DFT results

4H-carborundum (P6₃mc), Mg_{Si}–O_{C} complex, 4H polytype, charge +1, spin 1/2, on the hexagonal site of C and the quasi-cubic site of Si, about C1 symmetry, nucleus: C with 3 Si at 1.85 to 1.86 Å and 1 Mg at 2.16 Å, with the most spin by PBEsol on HSE06 geometries → isotropic ¹³C hyperfine coupling a 22.1 MHz, axial ¹³C hyperfine coupling b (A∥ = a + 2b) 31.0 MHz, net spin on the atom (in its Voronoi cell) 0.332 electrons
diamond (carbon), V_{C}–V_{C} complex, charge -1, spin 1/2, about Cs symmetry, nucleus: C with 3 C at 1.50 Å, with the most spin, mean of 2 alike by HSE (remark: may be spin-contaminated) → isotropic ¹³C hyperfine coupling a 278 MHz, axial ¹³C hyperfine coupling b (A∥ = a + 2b) 53.7 MHz, net spin on the atom (in its Voronoi cell) 0.512 electrons, net s spin on the atom (in its PAW sphere) 0.047 electrons, net p spin on the atom (in its PAW sphere) 0.297 electrons
α-Al2O3 (R-3c), C on Al's site next to Ca on Al's site, charge -3, spin 1/2, about C1 symmetry, nucleus: C with 2 O at 1.41 to 1.46 Å, 1 Al at 2.04 Å and 1 Ca at 2.75 Å, part of the defect and with the most spin by PBEsol on HSE06 geometries → isotropic ¹³C hyperfine coupling a 261 MHz, axial ¹³C hyperfine coupling b (A∥ = a + 2b) 77.8 MHz, net spin on the atom (in its Voronoi cell) 0.694 electrons